When orthorhombic MoCoNi₂Si₅(010) [#44] (3.8 Å thick film) is calculated with optPBE-vdW, the vacuum work function is 4.85 eV.
We ran HSE06 on tetragonal Ca₂Zn₃Ga₄Al [#115] and found that its DOS near EF (about ±0.4 eV) is 0.249 states/eV per atom.
When Zr2AuAg [P4mm] is calculated with r2SCAN, the DOS near EF (about ±0.4 eV) is 0.507 states/eV per atom.
When monoclinic Ta₂Nb₉(001) [#12] (6.2 Å thick film) is calculated with PBEsol, the vacuum work function is 3.80 eV.